Simulation summary

[DFT-LDA] (110)-oriented rock-salt nickel(II) oxide surface, 8.6 Å film (remark: doubtful): work function = 5.18 eV; vs measured: NiO (NaCl type, Fm-3m): work function 5.55 eV
[DFT (PBEsol)] cobalt zinc germanide Co₂ZnGe in Fm-3m, No. 225, (110) facet, 6.0 Å film: work function = 4.93 eV